According to r2SCAN, LaAu2InGe (lanthanum gold indium germanide) [P4/nmm] has a ⟨q_Bader⟩(La) of 1.65 e, a ⟨q_Bader⟩(Au) of -1.00 e, a ⟨q_Bader⟩(In) of 0.35 e and a ⟨q_Bader⟩(Ge) of 0.00 e.

According to HSE06, BaPF6Cl [R3m] has a theoretical band gap of 7.03 eV.

According to r2SCAN, Ag6AuZn5 intermetallic [Immm] has a DOS at the Fermi level (SOC included) of 0.27 per eV per atom.

At the r2SCAN+rVV10 level, CsLiInBr3 (cesium lithium indium bromide) [P21/m] shows an abs(CQ) for Li of 0.054 MHz, a position of the highest-frequency peak in the lithium NQR spectrum of 0.029 MHz, a main component Vzz of the EFG tensor at In of -6.03 ×10²¹ V/m², an In-site field-gradient asymmetry parameter of 0.15, an abs(CQ) for In of 113 MHz and a position of the highest-frequency peak in the indium NQR spectrum of 18.7 MHz.

According to r2SCAN, Zr6Zn5Sn intermetallic [Immm] has a DOS at the Fermi level (SOC included) of 0.71 per eV per atom.

At the r2SCAN+rVV10 level, Sr4Ge2Bi5 [P2/m] shows an imaginary part of the dielectric constant due to interband transitions at 3 eV of 7.5 and an imaginary part of the dielectric constant due to interband transitions at 5 eV of 6.2.

According to r2SCAN+rVV10, C9H15NO7 [P21] has a per-atom electron population of the occupied C(2p) states of 2.7, a band center ε_2p − E_VBM of occupied C states of -5.14 eV, a per-atom electron population of the occupied H(1s) states of 0.5, a band center ε_1s − E_VBM of occupied H states of -6.58 eV, a per-atom electron population of the occupied O(2p) states of 4.6 and a band center ε_2p − E_VBM of occupied O states of -4.37 eV.

According to r2SCAN, LaZr2Ga2 intermetallic [I4/mmm] has an imaginary part of the dielectric constant due to interband transitions at 3 eV of 12 and an imaginary part of the dielectric constant due to interband transitions at 5 eV of 7.3.